First-principles data

The vacancy-Ga pair (Vac(Al)–Ga(Al)) in alpha-Al2O3 (R-3c) (charge 0, spin 3/2, about C1 symmetry, nucleus: O with 3 Al at 1.86 to 1.93 Å, 3.28 Å from the atom with the most spin) was studied in DD-PBE0 on HSE06 geometries (remark: a state with opposed spins is lower; the ground state is unsure), where its isotropic ¹⁷O hyperfine coupling a equals -18.0 MHz, its axial ¹⁷O hyperfine coupling b (A∥ = a + 2b) equals -42.1 MHz, its quadrupole coupling eQVzz/h of ¹⁷O equals -13.8 MHz and its net spin on the atom (in its Voronoi cell) equals 0.814 electrons.

Within r2SCAN on HSE06 geometries, a W substitutional on Ti in rutile TiO2 (charge 0, spin 1, about Cs symmetry, nucleus: O with 2 Ti at 1.95 to 2.00 Å and 1 W at 1.99 Å, 4.6 Å from the atom with the most spin, mean of 2 alike) (remark: in a test radical the isotropic part was over 25% off the all-electron value) is found to have an isotropic ¹⁷O hyperfine coupling a of -0.56 MHz and an axial ¹⁷O hyperfine coupling b (A∥ = a + 2b) of -2.57 MHz.

Within r2SCAN on HSE06 geometries, Al on Zr's site next to Hf on Zr's site in monoclinic ZrO2 (P21/c) (charge 0, spin 1/2, about C1 symmetry, nucleus: O with 1 Al at 2.11 Å and 2 Zr at 2.32 to 2.33 Å, with the most spin) (remark: a lower, rearranged state exists; in a test radical the isotropic part was over 25% off the all-electron value) is found to have an isotropic ¹⁷O hyperfine coupling a of -97.1 MHz and an axial ¹⁷O hyperfine coupling b (A∥ = a + 2b) of -120 MHz.

S on O's site next to a vacancy of O in α-quartz SiO2 (P3221) (charge -1, spin 1/2, about C1 symmetry, nucleus: O with 2 Si at 1.60 to 1.62 Å, 3.17 Å from the atom with the most spin) was studied in r2SCAN on HSE06 geometries (remark: a lower, rearranged state exists; in a test radical the isotropic part was over 25% off the all-electron value), where its isotropic ¹⁷O hyperfine coupling a equals -22.7 MHz and its axial ¹⁷O hyperfine coupling b (A∥ = a + 2b) equals -1.75 MHz.

Within PBEsol on HSE06 geometries, the Ti-Ba pair (Ti(Hf)–Ba(Hf)) in monoclinic HfO2 (charge -1, spin 1/2, about C1 symmetry, nucleus: O with 1 Ti at 1.85 Å, 1 O at 2.04 Å, 1 Hf at 2.12 Å and 1 Ba at 2.51 Å, 2.04 Å from the atom with the most spin) (remark: this charge is never the stable one) is found to have an isotropic ¹⁷O hyperfine coupling a of -53.1 MHz, an axial ¹⁷O hyperfine coupling b (A∥ = a + 2b) of -54.7 MHz, a quadrupole coupling eQVzz/h of ¹⁷O of -4.66 MHz and a net spin on the atom (in its Voronoi cell) of 0.346 electrons.

Within r2SCAN on HSE06 geometries, Al on Hf's site next to N on O's site in HfZrO4 (Pc) (polar orthorhombic phase, Hf and Zr in alternate (001) planes, charge +3, spin 1/2, on the O site with 2 Hf and 1 Zr at a mean 2.11 Å, about C1 symmetry, nucleus: O with 1 N at 1.34 Å and 2 Zr at 2.22 to 2.32 Å, 1.34 Å from the atom with the most spin) (remark: in a test radical the isotropic part was over 25% off the all-electron value) is found to have an isotropic ¹⁷O hyperfine coupling a of -20.2 MHz and an axial ¹⁷O hyperfine coupling b (A∥ = a + 2b) of -23.2 MHz.

Mn on Ga's site in β-Ga2O3 (C2/m) (charge -1, spin 5/2, on the Ga site with 6 O at a mean 2.00 Å, about Cs symmetry, nucleus: O with 3 Ga at 1.84 to 2.03 Å and 1 Mn at 2.25 Å, 2.25 Å from the atom with the most spin, mean of 3 alike) was studied in r2SCAN on HSE06 geometries (remark: in a test radical the isotropic part was over 25% off the all-electron value), where its isotropic ¹⁷O hyperfine coupling a equals -9.39 MHz and its axial ¹⁷O hyperfine coupling b (A∥ = a + 2b) equals -1.36 MHz.

Within DFT-HSE06, the vacancy-Ti pair (Vac(O)–Ti(Hf)) in zircon-type HfSiO4 (charge -1, spin 1/2, about Cs symmetry, nucleus: O with 1 Si at 1.61 Å, 1 Ti at 2.11 Å and 1 Hf at 2.20 Å, 2.11 Å from the atom with the most spin) is found to have an isotropic ¹⁷O hyperfine coupling a of 5.08 MHz, an axial ¹⁷O hyperfine coupling b (A∥ = a + 2b) of -1.73 MHz, a quadrupole coupling eQVzz/h of ¹⁷O of 3.10 MHz, a field-gradient asymmetry η of 0.86, a net spin on the atom (in its Voronoi cell) of 0.016 electrons and a net s spin on the atom (in its PAW sphere) of -0.001 electrons.

Hf on Y's site in cubic Y2O3 (Ia-3) (charge 0, spin 1/2, on the Y site with 6 O at a mean 2.28 Å, about C1 symmetry, nucleus: O with 4 Y at 2.21 to 2.29 Å, 4.47 Å from the atom with the most spin) was studied in DD-PBE0 on HSE06 geometries, where its isotropic ¹⁷O hyperfine coupling a equals -15.1 MHz, its axial ¹⁷O hyperfine coupling b (A∥ = a + 2b) equals -3.65 MHz and its net spin on the atom (in its Voronoi cell) equals 0.067 electrons.

Within r2SCAN on HSE06 geometries, Al on Mg's site next to Sc on Mg's site in MgO (Fm-3m) (charge +1, spin 1/2, about C2v symmetry, nucleus: O with 1 Al at 1.96 Å and 5 Mg at 2.10 to 2.23 Å, 4.62 Å from the atom with the most spin, mean of 2 alike) (remark: in a test radical the isotropic part was over 25% off the all-electron value) is found to have an isotropic ¹⁷O hyperfine coupling a of -12.7 MHz and an axial ¹⁷O hyperfine coupling b (A∥ = a + 2b) of -0.20 MHz.

Within r2SCAN on HSE06 geometries, a N substitutional on O in cubic In2O3 (charge +2, spin 1/2, about C1 symmetry, nucleus: O with 1 N at 1.39 Å and 2 In at 2.21 to 2.48 Å, 1.39 Å from the atom with the most spin) (remark: in a test radical the isotropic part was over 25% off the all-electron value) is found to have an isotropic ¹⁷O hyperfine coupling a of -41.6 MHz and an axial ¹⁷O hyperfine coupling b (A∥ = a + 2b) of -44.5 MHz.

The O-Mg pair (O(N)–Mg(B)) in h-BN (P63/mmc) (at the measured lattice, charge -1, spin 1/2, about Cs symmetry, nucleus: O with 2 B at 1.40 to 1.41 Å and 1 Mg at 2.01 Å, part of the defect, 3.48 Å from the atom with the most spin) was studied in DFT-HSE06, where its isotropic ¹⁷O hyperfine coupling a equals -28.9 MHz, its axial ¹⁷O hyperfine coupling b (A∥ = a + 2b) equals -4.35 MHz, its quadrupole coupling eQVzz/h of ¹⁷O equals -5.93 MHz, its field-gradient asymmetry η equals 0.70, its net spin on the atom (in its Voronoi cell) equals 0.036 electrons and its net s spin on the atom (in its PAW sphere) equals 0.003 electrons.